DFT results

Compound; Space group; Case; Functional; Result
rhombohedral MgHg3S3Se; R3m; -; LDA; calculated electronic gap between occupied and empty levels 0.000 eV
tetragonal In3AsSb2; P-4m2; -; HSE06; calculated electronic gap between occupied and empty levels 0.152 eV
C40 tungsten disilicide; -; Re dopant on a Si site (ReSi), site fraction 1/18; r2SCAN; calculated electronic gap between occupied and empty levels 0.000 eV
monoclinic In5Al3Sb8; Cm; -; AM05; calculated electronic gap between occupied and empty levels 0.149 eV
orthorhombic SrSnS2; Pmc21; Br dopant on a S site (BrS) (next to 4 Sn and 2 Sr), site fraction 1/16; PBEsol; calculated electronic gap between occupied and empty levels 0.000 eV
2H delafossite copper aluminum oxide; -; Ga dopant on a Cu site (GaCu), site fraction 1/8; HSE06; calculated electronic gap between occupied and empty levels 0.658 eV
rhombohedral NaFe2BiO6; R3; neutral Fe vacancy (VFe) (site 1 of 2), periodic cell with 40 atoms; N12-SX; "calculated electronic gap between occupied and empty levels 0.000 eV; net magnetic moment of the simulation cell (spin only) 24 Bohr magnetons; largest atomic spin magnetic moment 3.395 Bohr magnetons"
hexagonal Mo3VTe8; P-6m2; -; rVV10; calculated electronic gap between occupied and empty levels 0.000 eV